{"compound": "bare Ru(0001) versus methylated amorphous SiO2 (a model of SiOCH), with 2.8 Si-CH3 and 1.4 OH per nm²", "system": "initial uptake of bis(ethylcyclopentadienyl)ruthenium after the inhibitor benzenethiol (100 Pa; a layer with a one-molecule gap in each cell wherever it stays), precursor at 10 Pa", "method": "transition-state theory on optB88-vdW//r²SCAN+rVV10 (no better than guessing on published processes)", "remark": "r2SCAN+rVV10 missed its lab check on sticking probabilities; first steps on ideal surfaces, not a film's selectivity; one patch of a glass that a learned potential made; the limits are for a further step that takes 1 s or no time; the slab may have a lower form; this approach missed its lab check on selectivity; uptake on Ru(0001) may be too high; uptake on SiOCH may be too high", "lower limit of log10 of the uptake-rate ratio Ru(0001)/SiOCH at 150 °C": 14.4, "orders of magnitude by which uptake on Ru(0001) is faster than on SiOCH at 150 °C, upper limit": 18.1}